Calculations on sulfur-site phosphorus in Pd$_2$InS$_3$ [P$\bar{3}$m1] (1 in 18) with PET-MAD-S 1.6 (machine-learned potential) yield an energy of substitution of 0.61 eV.

With r2SCAN+D3(BJ), we obtain for Ag4Al3 [R3m] a calculated band-gap energy of 0.00 eV.

With r2SCAN, we obtain for MgTi$_2$O$_4$ [I4$_1$/amd] a unit cell dimension a of 5.978 angstrom and a c of 8.454 angstrom.

With r2SCAN, we obtain for the (110) surface of Sc5ZrRh4 [P4/mmm] (9.0 Å film) (remark: doubtful) a density of electronic states g(E) within roughly 0.2 eV on either side of the Fermi level of 0.730 states/eV per atom.

Calculations on Ti$_5$In [P$\bar{6}$2m] with HSE06 yield a calculated band-gap energy of 0.00 eV.

With evGW@r2SCAN, we obtain for La$_2$Se$_3$S [Imm2] a calculated band-gap energy of 2.64 eV.

Calculations on a (100) slab of TlSbO$_4$ [Cmmm] (6.9 Å film) with TM (remark: doubtful: it includes the strain energy of another functional's geometry) yield an E$_{surf}$ of 1.65 J/m².

With MACE-MPA-0 (machine-learned potential), we obtain for the (100) surface of Ca2Pd3 [P4/mbm] (14.0 Å film) an E$_{surf}$ of 0.78 J/m².